Simulation summary

Crystal; Symmetry; Theory; N(E) within ~0.2 eV of EF [states/eV per atom]; Maximum local spin moment [μ_B]; Maximum absolute site-resolved orbital moment m_orb [μ_B]
tetragonal TiAgCu intermetallic; I4mm, No. 107; PBEsol+SOC; 0.646; 0.314; 0.003